a-Al2O3 slab with 7.2 surface OH per nm², reaction O-H* + Mo(NtBu)2(NMe2)2 → O-Mo(NtBu)2(NMe2)* + HNMe2 (Mo(NtBu)2(NMe2)2 = bis(tert-butylimido)bis(dimethylamido)molybdenum) at a full inhibitor layer of (dimethylamino)trimethylsilane (bound by SiMe3(NMe2) + H* → SiC3H9* + C2H7N; 2.7 per nm²), less one molecule per cell,, 1.11 nm² supercell; rev-vdW-DF2//r2SCAN+rVV10 (remark: not checked against measurements; a surface atom is drawn up, over an unknown barrier; one patch of a glass that a learned potential made; the slab has a lower form); ΔE_r for forming the adsorbed products from the non-interacting reactants: -0.73 eV; net reaction energy with reactants and products at infinite separation: -0.53 eV
CH2CCC(a) → CH2C(a) + C2(a) on the ruthenium (10-15) surface; optB88-vdW//rev-vdW-DF2 (remark: not checked against measurements); surface reaction energy ΔE, each adsorbate in its own cell: -0.74 eV
clean Mo(110), reaction GaCl3 → GaCl2* + Cl* at a full inhibitor layer of (dimethylamino)trimethylsilane (bound by SiMe3(NMe2) → SiC5H14N* + ½ H2; 2.0 per nm²), less one molecule per cell,, 1.54 nm² supercell; optB88-vdW//r2SCAN+rVV10 (remark: not checked against measurements; other bonds change too); ΔE_r for forming the adsorbed products from the non-interacting reactants: -4.94 eV
the reaction CNC(CH3)NC* + O* → CNC(CH2)NC* + OH* on Rh(111); RPBE//rev-vdW-DF2 (remark: not checked against measurements); surface reaction energy ΔE, each adsorbate in its own cell: 1.17 eV